Calculated properties

amorphous In-Ga mixed oxide with a molar In-to-Ga ratio of 1:2, In atom (bonded to 5 O; 3.86 Å from the defect) at an O vacancy holding two H (charge +2; as one H on metal and a hydroxyl; the missing O was bonded to 4 Ga; nearest metals Ga at 1.8 Å, Ga at 2.0 Å, Ga at 2.2 Å, Ga at 2.2 Å and Ga at 3.3 Å) by LAK on r2SCAN geometries (remark: such values missed their lab check, which had only other elements; a learned potential made the glass) → quadrupole coupling C_Q of ¹¹⁵In -231 MHz
sinoite (Si$_2$N$_2$O), C dopant on a N site, charge-state-specific ground-state geometry by r2SCAN (remark: not checked against measurements) → relaxation volume (charge 0) 5.2 Å³
single Rh adatom on freestanding graphene with a four-atom hole (one C and its three neighbours) passivated by one H per rim atom (6 rim atoms) by r2SCAN+rVV10 (remark: not checked against measurements; leaving the opening costs more) → barrier to pass through the sheet from where it lands 0.40 eV
amorphous InGaZnO4, Zn atom (bonded to 5 O; to 4 O without the defect; 2.40 Å from the defect) at interstitial H (charge -1; as a hydroxyl; nearest metals Zn at 2.4 Å, Zn at 2.5 Å, In at 2.6 Å, Zn at 3.0 Å and Ga at 3.4 Å) by r2SCAN (remark: not checked against measurements; a learned potential made the glass; metals trap two of the electrons, and in HSE06 such forms are almost never as stable as charge +1; without the cell's charged background, about 0.2 eV higher per unit of positive charge; with the core hole its sign may differ) → initial-state Zn 1s binding-energy shift (relative to its element's mean in the defect-free film) -0.23 eV, initial-state Zn 1s binding-energy shift (relative to the same atom without the defect) -0.62 eV
hydrogen-terminated silicon (100) in the 2×1 reconstruction (one H at each end of every dimer), recoil ejection of Si from the surface, kick along the outward normal to the Si atom, which has 4 Si-Si bonds to the surface and lies 2.61 Å below the highest atom, 1.18 nm² cell at 0 K by r2SCAN molecular dynamics (remark: not checked against measurements) → outward kinetic energy left to the Si once it has escaped (estimated after a recoil of 12.36 eV) 0.00 eV, outward kinetic energy left to the Si once it has escaped (estimated after a recoil of 13.04 eV) 1.00 eV
bare α-Al$_2$O$_3$(0001) slab, ordered monolayer of the amine C8H19N (R-NH2 → RNH2*, R = octyl) by r2SCAN+rVV10 on rev-vdW-DF2 geometries (remark: not checked against measurements; a small difference, which magnifies errors) → reaction energy per added molecule (on going from 2.56 to 3.41 per nm², negative if favourable) -1.9 eV, reaction energy per added molecule (on going from 3.41 to 5.11 per nm², negative if favourable) -1.6 eV
reaction 1/2 [Cu(iPr-amd)]2(g) + 3 AlH3(N(CH3)3)(g) → CuAl2(s) + AlH2(iPr-amd)(g) + 3 N(CH3)3(g) + 7/2 H2(g), iPr-amd: N,N'-diisopropylacetamidinate by RPBE//rev-vdW-DF2 (remark: this method missed its lab check, putting depositions too far uphill) → electronic reaction energy -2.24 eV, reaction free energy with each gas at 1 bar (200 °C) -4.90 eV, reaction free energy with each gas at 1 bar (300 °C) -5.42 eV, reaction free energy with each gas at 1 bar (400 °C) -5.93 eV
Rh (Fm$\bar{3}$m), Ni impurity on the (111) surface, Ni adsorbed against a close-packed step (type B, triangular microfacet), adatom spacing 8.0 Å along the step, unreconstructed vicinal (332) with 12.3 Å terraces by PBEsol → magnetic moment of Ni 0.0 μB